1. Na2PdH4 in I4/mmm, valence-band holes: HSE06+SOC thermopower S with 1e+18 carriers/cm³ at 600 K 781 μV K⁻¹, thermopower S with 1e+19 carriers/cm³ at 600 K 583 μV K⁻¹, thermopower S with 1e+20 carriers/cm³ at 600 K 386 μV K⁻¹, thermopower S with 1e+21 carriers/cm³ at 600 K 198 μV K⁻¹
2. Zn5Te4Se in P3m1: r2SCAN+rVV10 1D u_rms(Zn) at 0 K 0.050 Å, 1D u_rms(Te) at 0 K 0.040 Å, 1D u_rms(Se) at 0 K 0.043 Å
3. SrMg3Au2 in P6/mmm: r2SCAN principal component of the electric field gradient at the gold site 12.6 ×10²¹ V/m², η_Q(Au) 0.04, absolute value of the nuclear quadrupole coupling constant of gold 166 MHz, highest Au NQR frequency 83.2 MHz
4. V5Ru2Ir in I4/mmm: r2SCAN principal component of the electric field gradient at the iridium site 11.5 ×10²¹ V/m², η_Q(Ir) 0.00
5. 1L-GeI2/1L-BiITe: r2SCAN+rVV10 with HSE06 band edges conduction band offset ΔE_c (positive if lower in BiITe) 1.138 eV
6. K2PtNpO6 in I4/mmm: r2SCAN position of the lowest plasmon resonance 23.45 eV, hyperbolic bandwidth 0.16 eV
7. FeIrCl6 in P-31c: r2SCAN+SOC Cl orbital magnetic moment (spin quantization axis along c) 0.005 μB
8. TiVPd in P4/nmm: r2SCAN+SOC V orbital moment for magnetization along [1 −1 0] -0.011 μB
9. HgTcO4F in C2/m: r2SCAN+rVV10 principal component of the electric field gradient at the mercury site -31.1 ×10²¹ V/m², η_Q(Hg) 0.32, absolute value of the nuclear quadrupole coupling constant of mercury 291 MHz, highest Hg NQR frequency 148 MHz, η_Q(Tc) 0.23
10. Na3Ag3W2O6F6 in R-3, Ni_W: r2SCAN with HSE06 band edges trap level E_t − E_v (2−/−) 2.12 eV, trap depth E_c − E_t (2−/−) 1.90 eV, trap level E_t − E_v (3−/2−) 3.16 eV, trap depth E_c − E_t (3−/2−) 0.86 eV, trap level E_t − E_v (4−/3−) 3.61 eV, trap depth E_c − E_t (4−/3−) 0.41 eV
11. delafossite copper(I) gallium oxide, V_Ga (q = 0), under gallium-rich conditions: r2SCAN formation energy of the unrelaxed defect 7.74 eV
12. bixbyite In2O3 in Ia-3, Se on O's site, in the growth that favours it most: r2SCAN with HSE06 band edges (remark: further charges may be stable) formation energy in the +2 charge state with the Fermi level at the valence band maximum -0.79 eV, formation energy in the +1 charge state with the Fermi level at the valence band maximum 1.04 eV
13. Y6BeBr10 in P-1: r2SCAN+rVV10 principal component of the electric field gradient at the beryllium site -0.05 ×10²¹ V/m², η_Q(Be) 0.50, absolute value of the nuclear quadrupole coupling constant of beryllium 0.070 MHz, highest Be NQR frequency 0.036 MHz
14. CrTiS3 in R-3: r2SCAN+SOC MCA constant -0.023 MJ/m³, magnetic anisotropy energy (MAE) -0.0063 meV per magnetic atom
15. Mg6IrZn12 in R-3: r2SCAN principal component of the electric field gradient at the iridium site -9.03 ×10²¹ V/m², η_Q(Ir) 0.00
16. Mg3IrAg in Cmcm, 193Ir Mössbauer parameters: r2SCAN ΔE_Q(Ir) -1.29 mm/s, principal component of the electric field gradient at the iridium site -8.33 ×10²¹ V/m², η_Q(Ir) 0.15
17. orthorhombic Y2TiO5 in Pnma, Ti_Y, Wyckoff position 4c at (0.14, 0.25, 0.56), growth conditions giving the defect its lowest formation energy: r2SCAN with HSE06 band edges formation energy in the -1 charge state with the Fermi level at the valence band maximum 5.92 eV
18. trisilver arsenate in R3c: r2SCAN 1D u_rms(Ag) at 298 K 0.168 Å, 1D u_rms(As) at 298 K 0.111 Å, 1D u_rms(O) at 298 K 0.141 Å
19. YFeNiP2 in I-4m2: r2SCAN+SOC MCA constant 0.23 MJ/m³, magnetic anisotropy energy (MAE) 0.10 meV per magnetic atom, μ₀H_K 1.9 T, magnetic hardness parameter √(K/(μ₀M_s²)) 1.79, theoretical maximum energy product 18 kJ/m³
20. Ni3Pt2 in R-3m: r2SCAN ε_1 at 633 nm -19, optical dielectric constant (imaginary part, 633 nm) 23
21. a-Fe73Zr13Si14 (at.%): r2SCAN (remark: a learned potential made the glass; the density missed its lab check) Young's modulus (Y) 121.134 GPa, mean coordination by solid-angle shells 12.495, mean bond length by solid-angle shells 2.664 Å
22. CeAcPa2O8 in I-4m2: HSE06 largest sphere-integrated Ce moment magnitude 0.94 μB
23. YNiSb in F-43m, on the r2SCAN structure: G0W0 from r2SCAN, plus r2SCAN's shift by spin-orbit coupling calculated bandgap energy 0.53 eV
24. HfTiAgAu in P4mm: r2SCAN absolute value of the nuclear quadrupole coupling constant of gold 247 MHz, highest Au NQR frequency 123 MHz
25. interface between a-Al0.9Y0.1O1.5 and 1L MoS2: r2SCAN (remark: a learned potential made the glass; this method failed its lab check) density ρ of the insulating film 3.251 g/cc, electronic dielectric constant of the gate insulator 2.806
26. Ag6AuSb in P4/mmm: r2SCAN principal component of the electric field gradient at the gold site -6.61 ×10²¹ V/m², η_Q(Au) 0.00, absolute value of the nuclear quadrupole coupling constant of gold 87.5 MHz, highest Au NQR frequency 43.7 MHz
27. LiMnSb in P4/nmm: r2SCAN Néel transition temperature 206 K, T_ord (mean field) 721 K, energy span of the magnon dispersion 79 meV, max. magnon speed 24 km s⁻¹, lowest spin-wave speed c_min 3.4 km s⁻¹
28. BaAuTeF in P4/nmm, valence-band holes: r2SCAN+SOC (remark: The undoped crystal's own electrons and holes change the coefficient by 10 μV/K or more up to 10¹⁸ per cm³ at 900 K, and the second set's often at heavier doping and lower temperature too. Those values hang on the gap, and on giving electrons and holes the same relaxation time. r2SCAN usually makes a gap too narrow. HSE06 gives these bands a gap of 1.33 eV) maximum power factor per unit relaxation time (PF/τ) for Seebeck magnitudes ≥ 100 μV/K at room temperature 6.0 ×10¹⁰ W/(m K² s)
29. Li5ReO6 in C2/m, W_Re, at the chemical potential limit most favorable to the defect: r2SCAN with HSE06 band edges formation energy in the +3 charge state with the Fermi level at the valence band maximum -1.59 eV, formation energy in the 0 charge state with the Fermi level at the valence band maximum 1.33 eV, formation energy in the -1 charge state with the Fermi level at the valence band maximum 2.51 eV
30. Sr6SnO8 in Fm-3m, Mn_Sn, at the chemical potential limit most favorable to the defect: r2SCAN with HSE06 band edges (remark: further charges may be stable) formation energy in the +3 charge state with the Fermi level at the valence band maximum 0.19 eV, formation energy in the +2 charge state with the Fermi level at the valence band maximum -0.13 eV, formation energy in the +1 charge state with the Fermi level at the valence band maximum 0.29 eV, formation energy in the 0 charge state with the Fermi level at the valence band maximum 1.09 eV
31. MgCoPt2 in P4/mmm: r2SCAN DOS(E_F) (with SOC) 0.40 per eV per atom
32. thortveitite-type scandium digermanate in C2/m, Fe_Sc, at the chemical potential limit most favorable to the defect: r2SCAN with HSE06 band edges (remark: further charges may be stable; The perfect crystal gains by a distortion that a defect or a carrier set off in another calculation, so it is probably unstable at 0 K, and these numbers are for the undistorted form) formation energy (E_F = E_g/2) 0.57 eV